First-principles data

## TiTaCo3Al3 in No. 115
GGA-PBEsol results
lattice constant a: 3.712 Å
c-axis lattice parameter: 7.667 Å
density ρ: 7.649 g/cc
average nearest-neighbor distance ⟨d_NN⟩: 2.609 Å

## GaAlAs2 in No. 156
r²SCAN results
lattice constant a: 4.000 Å
c-axis lattice parameter: 19.76 Å
density ρ: 4.486 g/cc
average nearest-neighbor distance ⟨d_NN⟩: 2.453 Å